With DFT-r2SCAN, we obtain for a cadmium dopant on a gallium site in beta-gallia (Ga site type: 6 × O at mean 2.00 Å, spin polarization 1 μB at q = 0 and 0 μB at q = -1) a mass-weighted displacement ΔQ between charge states 0 and -1 of 1.48 amu^½ Å and a max. atomic displacement, 0/-1 of 0.09 Å.

Calculations on a defect pair of bismuth at a substitutional site and an interstitial nitrogen atom in diamond cubic elemental silicon (spin magnetic moments of 0 and 1 μB in charge states +2 and +1, respectively) with DD-r²SCAN yield a mass-weighted displacement ΔQ between charge states +2 and +1 of 2.08 amu^½ Å and a max. atomic displacement, +2/+1 of 0.17 Å.

Calculations on a vacancy of O next to a vacancy of O in alpha-Al2O3 [R-3c] (net spin 1 μB at charge +3 and 0 μB at charge +2) with DFT-HSE06 (remark: one charge is never the lowest (negative U); the pair isn't bound at some charges) yield a mass-weighted displacement ΔQ between charge states +3 and +2 of 1.84 amu^½ Å and a max. atomic displacement, +3/+2 of 0.19 Å.

With DFT-HSE06, we obtain for interstitial Se in zinc-blende ZnSe [F-43m] (net spin 1 μB at charge +1 and 0 μB at charge 0) a mass-weighted displacement ΔQ between charge states +1 and 0 of 3.33 amu^½ Å and a max. atomic displacement, +1/0 of 0.18 Å.